Calculated properties

* NaAlSnSe4 in I-4, no spin: r²SCAN+rVV10 V/N 29.5 Å3/atom
* triclinic Ge2SiH in P-1, No. 2: r²SCAN+rVV10 density 4.02 g/cm3, cohesive energy of the solid 3.79 eV/atom